high-temperature clinoenstatite (MgSiO3) (space group C2/c), +2% uniaxial strain along [001]; PBE; longest distance from Si to its first shell of neighbours: 1.698 Å; mean transverse strain: -0.471 %
CuNi4GaSe8 (space group F-43m); PBEsol; density of states within about 0.4 eV of the Fermi level: 0.583 states/eV per atom
MgCdPbGeO6 (space group R3); PBEsol; energy of formation: -1.59 eV/atom
K2Ni6O7 (space group P42/mnm); r²SCAN; largest spin moment on one atom: 1.630 μB
Ba2TiVS6 (space group P-3m1), -1.5% biaxial strain in the (11-20) plane; LDA; energy relative to the unstrained cell: 4.059 meV/atom; mean in-plane stress, positive in tension: -2.088 GPa
CaAl2TiO6 (space group P4/mmm); MACE-MPA-0 (machine-learned potential) (remark: without LO-TO splitting); top optical phonon: 871 cm-1
NiBN2 (space group P-6m2); LDA (remark: doubtful); mean Fermi velocity: 3.605 10⁵ m/s
MnIn2TiO6 (space group P-6m2), -3% uniaxial strain along [11-20]; revPBE; net moment: 0.38 μB/atom
SiGe (space group P-6m2); optB88-vdW; shear modulus (Hill average): 55.52 GPa; Young's modulus (Hill average): 132.4 GPa; elastic constant C11: 153.4 GPa; elastic constant C12: 37.94 GPa; elastic constant C13: 23.24 GPa
cubic TlCaF3, on the lattice of CsCaF3; r²SCAN; shear modulus (Hill average): 23.99 GPa; Young's modulus (Hill average): 61.21 GPa; elastic constant C11: 98.30 GPa; elastic constant C12: 19.14 GPa; elastic constant C44: 16.95 GPa
Hf2WMo3N6 (space group P3m1), -1.5% biaxial strain in the (0001) plane; r²SCAN; volume: 10.4 Å³/atom
WMo3Te8 (space group Pmm2); rev-vdW-DF2; longest distance from Mo to its first shell of neighbours: 2.734 Å
CaPd2Ge2 (space group I4/mmm), +3% biaxial strain in the (001) plane, other dimensions held; r²SCAN; mean distance to the nearest neighbour: 2.704 Å; shortest distance from Ge to its first shell of neighbours: 2.536 Å; longest distance from Ge to its first shell of neighbours: 2.606 Å
corundum-type In2O3 (space group R-3c), +3% uniaxial strain along [0001]; PET-OMat-S (machine-learned potential); energy relative to the unstrained cell: 5.333 meV/atom; uniaxial stress, positive in tension: 4.329 GPa
Mo2CoNiSi2 (space group R-3m); PET-OMat-S (machine-learned potential); energy of formation: 0.09 eV/atom
Cd2AsI (space group P3m1); PBE; lowest optical phonon at the zone centre (negative if imaginary): 30.69 cm⁻¹